Simulation summary

crystal, case, theory, energy relative to the unstrained cell [meV/atom], "uniaxial stress, positive in tension [GPa]"
K2NiF4-type strontium orthotitanate, uniaxial [001] strain of -1%, PET-MAD-S 1.6 (machine-learned potential), 0.923, -2.144